Crystal  Space group  Theory  Remark  Result
Hf5C  R-3m, No. 166  rVV10  without LO-TO splitting  ω_max(Γ) 577 cm^-1
AgLuMg2  F-43m, No. 216  PBEsol  -  ΔHf -0.1 eV/atom